[r2SCAN+U] Br₆Ce₂Na in P3̄1m: ΔE_f = -2.06 eV atom⁻¹
[DFT (r2SCAN)] AlNiTi₂ in P4/mmm: ΔE_f = -0.38 eV atom⁻¹